- CuGe₂As₃ (Cc): vdW-DF-cx density 5.46 g/cm³, energy above competing phases 22 meV/atom, states at Fermi level 0.06 per eV per atom
- CuAlTe2 (I-42d): r²SCAN+rVV10 density 5.30 g/cm³, energy above competing phases -33 meV/atom, cohesive energy 3.60 eV/atom [experimental value: density = 5.5 g/cm³ (chalcopyrite)]
- FeSi-type RuGe: r²SCAN density 10.09 g/cm³, energy above competing phases 7 meV/atom, cohesive energy 5.35 eV/atom
- ScMgTl (P63/mmc): r²SCAN density 6.81 g/cm³, energy above competing phases -37 meV/atom, cohesive energy 2.91 eV/atom, states at Fermi level 0.17 per eV per atom
- Li4Mn3O8 (R-3m): r²SCAN+U density 3.85 g/cm³, energy above competing phases 45 meV/atom
- Na₃Pd₂O₄ (Cmcm): r²SCAN density 4.52 g/cm³, energy above competing phases 68 meV/atom, cohesive energy 3.64 eV/atom
- SrBi₂O₄ (C2/m): r²SCAN+rVV10 density 7.59 g/cm³, energy above competing phases -23 meV/atom, cohesive energy 4.51 eV/atom [experimental value: density = 7.392 g/cm³ (from XRD lattice parameters)]
- In₁₁S₁₆ (P4̄m2): r²SCAN+rVV10 density 4.64 g/cm³, energy above competing phases 17 meV/atom, cohesive energy 3.65 eV/atom, states at Fermi level 0.14 per eV per atom
- InAl2P3 (Imm2): r²SCAN density 3.28 g/cm³, energy above competing phases 5 meV/atom, cohesive energy 3.91 eV/atom
- MgMn₂SnO₆ (R3): r²SCAN density 5.40 g/cm³, energy above competing phases 55 meV/atom, cohesive energy 5.00 eV/atom
- ordered BeTe₀.₆Se₀.₄ (C2): r²SCAN density 4.78 g/cm³, energy above competing phases 28 meV/atom, cohesive energy 3.71 eV/atom
- ZrGe (Pnma): r²SCAN density 7.23 g/cm³, energy above competing phases -27 meV/atom, cohesive energy 5.66 eV/atom, states at Fermi level 0.17 per eV per atom
- Fe₂CoPt₄Cu (P4mm): r²SCAN density 15.43 g/cm³, energy above competing phases 53 meV/atom, cohesive energy 5.34 eV/atom, states at Fermi level 0.63 per eV per atom
- Mo2TcSe3I (P-1): r²SCAN+rVV10 density 7.00 g/cm³, energy above competing phases -40 meV/atom, cohesive energy 4.66 eV/atom
- K₂CuVS₄ (Fddd): r²SCAN density 2.70 g/cm³, energy above competing phases -12 meV/atom, cohesive energy 3.95 eV/atom
- pilsenite (Bi4Te3) (R-3m): optB86b-vdW density 8.36 g/cm³, energy above competing phases -10 meV/atom, states at Fermi level 0.02 per eV per atom [experimental value: density = 8.45 g/cm³ (pilsenite)]
- SrCoF₅ (P2₁/c): r²SCAN density 4.37 g/cm³, energy above competing phases -20 meV/atom, cohesive energy 4.64 eV/atom
- VMo₂O₆ (P4₂/mnm): r²SCAN+U density 5.70 g/cm³, energy above competing phases 14 meV/atom, states at Fermi level 0.20 per eV per atom
- BaBi₂O(BO₃)₂ (P6₃/m): r²SCAN+rVV10 density 6.87 g/cm³, energy above competing phases 20 meV/atom, cohesive energy 5.60 eV/atom
- Li₇W₅O₁₆ (P1): r²SCAN+U+rVV10 density 6.87 g/cm³, energy above competing phases 93 meV/atom
- orthorhombic perovskite ScCrO₃: r²SCAN+U density 4.83 g/cm³, energy above competing phases 23 meV/atom
- CaMnF₆ (R3̄): r²SCAN+U density 3.13 g/cm³, energy above competing phases -39 meV/atom [experimental value: density = 3.07 g/cm³ (LiSbF6 type, powder, X-ray density)]
- La₂O₂Te (P3̄m1): r²SCAN+rVV10 density 6.49 g/cm³, energy above competing phases 115 meV/atom, cohesive energy 6.56 eV/atom
- CaLaFeMoO₆ (P2₁): r²SCAN+U density 5.81 g/cm³, energy above competing phases 16 meV/atom